formula & system & method & remark & result \\
\hline
a-InGaO (In:Ga = 1:2) & hydroxyl's O at interstitial H (charge +1) & r2SCAN with a full core hole & such values missed their lab check; a learned potential made the glass; some sites aren't minima in HSE06; some sites include a lasting rearrangement of the glass & shift of the centroid of the O K-edge absorption (relative to the same atom without the defect, mean over 32 sites) 0.97 eV; shift of the centroid of the O K-edge absorption (relative to the same atom without the defect, lowest of 32 sites) 0.56 eV; shift of the centroid of the O K-edge absorption (relative to the same atom without the defect, highest of 32 sites) 1.43 eV; scatter (1σ) of the shift of the centroid of the O K-edge absorption (over 32 sites) 0.23 eV; shift of the centroid of the O K-edge absorption (relative to the same atom without the defect, mean over the 7 sites where it's bonded to 2 Ga) 0.96 eV; shift of the centroid of the O K-edge absorption (relative to the same atom without the defect, mean over the 7 sites where it's bonded to 2 In and 1 Ga) 0.97 eV \\
amorphous In-Ga-Zn oxide (In:Ga:Zn = 5:1:6) & O atom (of those within 4 Å) whose 1s level changes most at an O vacancy (charge +2) & r2SCAN with half a core hole & such values missed their lab check; a learned potential made the glass; some sites aren't minima in HSE06; some sites include a lasting rearrangement of the glass & shift of the centroid of the O K-edge absorption (relative to the same atom without the defect, mean over the 5 sites where it's bonded to 1 In, 1 Ga and 2 Zn) -0.16 eV; shift of the centroid of the O K-edge absorption (relative to the same atom without the defect, mean over the 5 sites where it's bonded to 1 In and 3 Zn) -0.19 eV \\